First-principles data

Calculations on the (001) TaVO$_{4}$ surface (space group P2$_{1}$/c, No. 14) (film 7.5 angstroms in thickness) with DFT (PBEsol) yield a theoretical band gap of 0.0 eV. Calculations on the $\mathrm{Va_{Hf}}^{×}$ defect (3-fold site) in Zr$_{2}$Hf$_{2}$N$_{3}$ (space group R3m, No. 160) (28 atoms/cell) with DFT (r2SCAN) yield a DOS near E$_{F}$ (about ±0.4 eV) of 0.383 states/eV per atom. With DFT (PBEsol), we obtain for the (010) AlAu$_{6}$Y surface (space group C2/m, No. 12) (film 4.3 angstroms in thickness) an E$_{surf}$ of 1.1 J/m^2. With r2SCAN+D3(BJ), we obtain for the $\mathrm{C_{N}}$ defect (4-fold site) in Li$_{2}$NaH$_{3}$N$_{2}$ (space group Pm, No. 6) (substituted fraction x = 1/8) a theoretical E$_{LUMO}$ − E$_{HOMO}$ of 0.709 eV. With WC, we obtain for the $\mathrm{Va_{Lu}}^{×}$ defect in ZrScLuO$_{5}$ (space group Cmc2$_{1}$, No. 36) (pure-element reservoirs, 32-atom supercell) (remark: doubtful: it includes the strain energy of another functional's geometry) an energy of formation of 13.8 eV. Calculations on an atomically thin sheet of GaSBr (space group Pmn2$_{1}$, No. 31) (N = 3 layers) with rVV10 yield a cleaving energy of 0.3 J/m^2. Calculations on the (10-10) surface of Hf2NbC3 (space group P-3m1) (8.4 Å film) with hybrid DFT (HSE06) yield an electron work function of 3.7 eV. Calculations on Pt$_{8}$SrBa$_{3}$Ge$_{2}$Sb$_{6}$ (space group Fmm2, No. 42) with DFT (r2SCAN) yield a formation energy from the elements of -0.9 eV/atom.